{"formula": "4H-SiC(0001) with each outermost Si atom capped by a single OH", "case": "reaction OH* + aniline → NHPh* + H2O, surface cell area 0.98 nm², p = 10 Pa", "xc": "transition-state theory on HSE06-D3(BJ)//r²SCAN+rVV10", "remark": "r2SCAN+rVV10 missed its lab check on sticking probabilities; a higher saddle may lie on the way; an unconfirmed saddle; on the hexagonally stacked one of this polytype's two terraces; with estimated vibrations", "activation energy of the reaction from the adsorbed state, from the local Arrhenius slope at 250 °C [eV]": 3.26, "log10 of the rate constant from the adsorbed state in s⁻¹ at 250 °C": -18.7, "log10 of the backward rate constant (s⁻¹) at 250 °C": -6.1, "log10 of the reaction probability per impingement at T = 250 °C": -30.6}
{"formula": "Tl-substituted In₂O₃ (Ia-3, 6.25% of the In sublattice, dopant concentration 1.9×10²¹ cm⁻³)", "case": "dopants: neutral and periodic, site neighbors: 6 O, lattice: undoped r2SCAN, site symmetry: 2, SOC: off", "xc": "LAK on r²SCAN geometries", "remark": "not checked against measurements; another form is close in energy, and other methods may prefer it", "doping-induced valence band edge shift (aligned at the host cores) [eV]": 0.010, "retained spectral weight at the valence band maximum (VBM) [%]": 98, "thallium character of the valence band edge [%]": 1.2, "ΔE_CBM (doped minus undoped, host cores aligned) [eV]": -0.149, "retained spectral weight at the conduction band minimum (CBM) [%]": 98, "proportion of the CBM wavefunction residing on Tl [%]": 8.0}
{"formula": "the reaction SiCl3N(CH3)2* → N(CH3)2* + SiCl3* on Si-terminated C49-TiSi2(021) (axes a < c < b)", "xc": "harmonic transition-state theory on r²SCAN+rVV10//rev-vdW-DF2", "remark": "the same calculation in rev-vdW-DF2 missed its lab check on barriers; only an estimate, as no saddle converged", "log10 k_fwd (s⁻¹) at 200 °C": -6.1, "log10 k_fwd (s⁻¹) at 300 °C": -2.8, "log10 k_fwd (s⁻¹) at 400 °C": -0.5, "log10 of the backward rate constant in site⁻¹ s⁻¹ at 300 °C and unit coverages": -9.8, "base-10 logarithm of the reactive sticking coefficient at 300 °C": -14.8}
{"formula": "NiAl", "sg": "Pm3̄m", "case": "unsupported 1.21-nm-thick nanosheet with (110) faces, made, 6 atomic layers thick, top surface covered by an ordered oxygen overlayer at 8.6 atoms nm⁻², T = 300 K, current ∥ [001], from atomic-sphere projections", "xc": "r2SCAN", "proportion of the total ballistic conductance G_bal in the oxygen adlayer [%]": 1.6, "proportion of the total ballistic conductance G_bal on the Al and Ni atoms of plane 1 from the top [%]": 13.0, "proportion of the total ballistic conductance G_bal on the Al and Ni atoms of plane 2 from the top [%]": 12.8, "proportion of the total ballistic conductance G_bal on the Al and Ni atoms of plane 3 from the top [%]": 16.5, "proportion of the total ballistic conductance G_bal on the Al and Ni atoms of plane 4 from the top [%]": 18.3, "proportion of the total ballistic conductance G_bal on the Al and Ni atoms of plane 5 from the top [%]": 17.8}
{"formula": "gas-phase reaction AsBr3 + H2O → AsBr2(OH) + HBr", "xc": "ωB97M(2)//PBE0-D3(BJ)", "remark": "not checked against measurements", "reaction enthalpy at 298 K [kJ/mol]": 27.2}
{"formula": "amorphous Si₃N₄ with 4.3 NH₂ and 4.3 NH per 100 Å² of surface", "case": "reaction [C4H7O2]* + Mo(CO)6 → [C4H7O2]Mo(CO)5* + CO at a full inhibitor layer of butanoic acid (bound by nPrCOOH + NH2* → C4H7O2* + NH3; 4.3 per nm²), less one molecule per cell,, surface cell area 1.16 nm², p = 10 Pa", "xc": "transition-state theory on HSE06-D3(BJ)//r²SCAN+rVV10", "remark": "not checked against measurements; its edge-sharing tetrahedra may be unusually reactive; one patch of a glass that a learned potential made; the slab has a lower form; with estimated vibrations", "log10 of the net turnover frequency in s⁻¹ at 150 °C, neglecting competing reactions": -10.4, "log10 of the net turnover frequency in s⁻¹ at 250 °C, neglecting competing reactions": -8.4, "log10 of the net turnover frequency in s⁻¹ at 350 °C, neglecting competing reactions": -7.1}
{"formula": "HF-mediated In–N bond scission in the InN model cluster In(OH)F(H₂O)-NHIn(OH)₂(H₂O) in water", "case": "3 additional explicit waters, etchant concentration 1 mol/L, via initial coordination of the entering group to the metal", "xc": "r²SCAN-D4/SMD//B3LYP-D4", "remark": "this method missed its lab check; the metal has fewer neighbors than in many solids, so may react far more easily than its film; the metal may hold too few waters; ωB97M-V's barriers on metals are below measured ones; forms with a further bridge, which can be much lower, were left out", "overall free-energy barrier ΔG‡ (25 °C, largest climb from the reactants or any earlier minimum) [kJ/mol]": 52.4, "log10 of the Eyring rate constant per bond (s⁻¹) at 25 °C and 1 M etchant": 3.6}
{"formula": "gas-phase ion-pair formation e⁻ + Ge(OH)(Me-amd) → Ge(Me-amd)⁺ + OH⁻ + e⁻", "case": "Me-amd: N,N'-dimethylacetamidinato", "xc": "r²SCAN-D4//ωB97X-D3(BJ)", "remark": "not checked against measurements", "thermochemical threshold at 0 K [eV]": 8.26}
{"formula": "gas-phase ion-pair formation e⁻ + MeNO2 → CH2NO2⁺ (rearranged) + H⁻ + e⁻", "case": "parent molecule: nitromethane", "xc": "PBE0-D3(BJ)//ωB97X-D3(BJ)", "remark": "not checked against measurements", "thermochemical threshold at 0 K [eV]": 12.82}
{"formula": "CaBe₂Ge₂", "sg": "P4/nmm", "case": "r2SCAN-optimized geometry", "xc": "r²SCAN+SOC + Boltzmann transport with a constant mean free path", "remark": "the same calculation in r2SCAN missed its lab check; so anisotropic that a polycrystal's value can lie far from the mean", "Hall carrier concentration n_H at 295 K (from the magnitude of the mean R_H) [×10²² cm⁻³]": 1.31, "μ_H(295 K) per nm of mean free path [cm²/(V s)]": 2.23}
{"formula": "reaction RuCp2* → Ru(Cp)* + (Cp)* on Ru(10-15) precovered with 1.8 (Cp) per nm²", "case": "slab cell with a surface area of 1.69 nm²", "xc": "RPBE//rev-vdW-DF2", "remark": "the barrier may be too high, as the path starts above the reactants' lowest state; the reactant is unbound in this method, so this means little", "energy barrier for the surface reaction from the adsorbed initial state [eV]": 1.00}
{"formula": "the gas-phase ion-pair formation e⁻ + SnH2(PMe3) → SnH2⁻ + PMe3⁺ + e⁻", "xc": "B2GP-PLYP-D3(BJ)//ωB97X-D3(BJ)", "remark": "not checked against measurements", "thermochemical threshold at 0 K [eV]": 7.83}
{"formula": "Ir(111) surface with a 1/4 ML (2×2) oxygen overlayer in fcc hollow sites", "case": "O atom (bonded to C; one of 6 alike) of intact adsorbed dicobalt hexacarbonyl tert-butylacetylene, adsorbate coverage of 0.98 per nm²", "xc": "RPBE ΔSCF on r²SCAN+rVV10 geometries", "remark": "its lab check passed, but had no case like this; at best metastable, as a reacted form is lower; a charge-transfer final state, so the main line may lie higher", "O 1s core-level binding energy relative to E_F (calibrated against one experimental peak) [eV]": 533.15}
{"formula": "isolated GaN(0001) slab of 3 cation planes built from the P6_3mc wurtzite phase", "case": "2×2 supercell, 3 OH⁻ adsorbed on the positive surface and as many H⁺ on the negative surface per 35 Å² cell", "xc": "r²SCAN+rVV10", "remark": "not checked against measurements", "specific surface energy (mean of both faces, relative to the crystal and free H2O at 0 K) [J/m2]": 0.3, "0 K formation energy E_form relative to wurtzite bulk (P63mc) and H₂O(g) [meV per cation]": 117.1}
{"formula": "gas-phase ligand-exchange reaction IrH(CO)₄ + Al(CH₃)₃ → Ir(CH₃)(CO)₄ + AlH(CH₃)₂", "xc": "PBE0-D3(BJ)//ωB97X-D3(BJ)", "remark": "not checked against measurements", "enthalpy barrier at 298 K with respect to the free reactants on the singlet potential energy surface [kJ/mol]": 173.6}
{"formula": "the reaction MoCl5* → MoCl4* + Cl* on Mo(110) precovered with 10.7 O per nm²", "case": "1.12 nm² cell", "xc": "RPBE//rev-vdW-DF2", "remark": "it may split as it lands; a ligand has nearly left the adsorbed molecule; the layer has a lower arrangement that the search missed; the layer rearranges into a higher form than its reference, and a lower one may exist; further bonds break past the saddle", "reverse reaction barrier with respect to separately adsorbed products [eV]": 2.02}
{"formula": "gas-phase reaction SiBr4 + NH3 → SiBr3(NH2) + HBr", "xc": "CCSD(T)//PBE0-D3(BJ)", "reaction enthalpy at 298 K [kJ/mol]": 10.4}
{"formula": "Ni(100) with adsorbed HfCl₄ and no other surface species or termination layer", "case": "not dissociated, surface concentration 1.04E14 cm-2", "xc": "r²SCAN+rVV10", "minimum Hf-Ni distance between adsorbate Hf and surface Ni [angstrom]": 2.28, "minimum Cl-Ni distance between adsorbate Cl and surface Ni [angstrom]": 2.29, "largest-magnitude change in Hf-Cl bond length on adsorption (signed) [angstrom]": 0.179}
{"formula": "reduced-density amorphous InGaZnO₄ (ρ = 5.24 g cm⁻³)", "case": "Zn atom (bonded to 3 O; 3.97 Å from the defect) at an O vacancy holding two H (charge 0; as two H on metals; the missing O was bonded to 2 Ga and 1 Zn; nearest metals Zn at 1.7 Å, Ga at 2.0 Å, Ga at 2.7 Å, Zn at 2.8 Å and Zn at 3.5 Å)", "xc": "r2SCAN", "remark": "such values missed their lab check; a learned potential made the glass; includes a lasting rearrangement of the glass", "⁶⁷Zn NMR quadrupolar coupling parameter C_Q [MHz]": 54.0, "electric-field-gradient (EFG) asymmetry η": 0.24}
{"formula": "H⁺ release from C₂H₅NO₂ forming C₂H₄NO₂⁻ in aqueous medium", "case": "ligand, in any protonation state: acetohydroxamate", "xc": "ωB97M-V/SMD//B3LYP-D4 with no outer waters and a literature proton hydration energy", "remark": "this method missed its lab check; the method's mean absolute error on like measurements is 3.0 log units", "−log K_a at 25 °C": 13.8, "standard Gibbs energy of reaction (Δ_rG°) at 25 °C [kJ/mol]": 78.9}
{"formula": "gas-phase reaction GeH3(NiPr2) → GeH3 + NiPr2", "xc": "r²SCAN-D4//PBE0-D3(BJ)", "remark": "not checked against measurements", "bond dissociation enthalpy at 298 K [kJ/mol]": 255.7}
{"formula": "ordered Hf₀.₅Zr₀.₅O₂", "sg": "Pc", "case": "substitutional Mn on the Hf site, net magnetization 3 μB (q = 0), 4 μB (q = -1)", "xc": "DD-r²SCAN", "remark": "the host also self-traps holes; such values missed their lab check", "photon energy of vertical emission on hole capture at charge -1, if radiative [eV]": 0.77, "E_abs for hole photoemission to the valence band from q = 0 (vertical) [eV]": 3.70}
{"formula": "Al₃Ti", "sg": "I4/mmm", "case": "unsupported 0.79-nm-thick nanosheet with (101) faces, made, D022 structure, 9 atomic layers, both faces Al-terminated and cut 0.87 Å above the next Al layer, 300 K, current along [010]", "xc": "PBEsol on rescaled r²SCAN geometries", "remark": "not checked against measurements", "ballistic Landauer conductance per unit width at μ − E_F = -0.2 eV [G₀/nm]": 6.04, "ballistic Landauer conductance per unit width at μ − E_F = -0.1 eV [G₀/nm]": 4.88, "ballistic Landauer conductance per unit width at μ − E_F = +0.1 eV [G₀/nm]": 3.75, "ballistic Landauer conductance per unit width at μ − E_F = +0.2 eV [G₀/nm]": 3.31}
{"formula": "MoOCl₂(ads) on Mo₅Si₃(110) with Si termination", "xc": "rev-vdW-DF2", "nearest surface Si distance from adsorbate Mo [angstrom]": 2.44, "d_min(Mo_ads-Mo_surf) [angstrom]": 2.83, "nearest surface Mo distance from adsorbate Cl [angstrom]": 2.50, "nearest surface Si distance from adsorbate O [angstrom]": 1.68, "length of the longest Mo-Cl bond within the adsorbed species [angstrom]": 2.77, "internal Mo-O bond length of the adsorbate [angstrom]": 1.96}